DFT results

With DFT-r2SCAN, we obtain for Cm5Tc2O12 (C2/m) an energy separation to the next valence band of the same spin of 0.02 eV.
Calculations on barium tin oxide (BaSn3O4) (P-62c) with r²SCAN shifted to the HSE06 gap yield an ordinary-ray index of refraction at a wavelength of 589 nm of 2.46 and a refractive index nc at 589 nm of 2.54.